Simulation summary

formula  system  functional  remark  nuclear quadrupole coupling constant C_Q of ⁶⁷Zn [MHz]
amorphous oxide of Ga and Zn in the atomic ratio 1:5  Zn atom (bonded to 4 O; 3.44 Å from the defect) at interstitial H (charge -1; as H on metal; nearest metals Zn at 1.7 Å, Zn at 1.8 Å, Zn at 2.8 Å, Zn at 3.3 Å and Zn at 3.4 Å)  HSE06 on r2SCAN geometries  such values missed their lab check; a learned potential made the glass; usually not the lowest form at this charge  29.9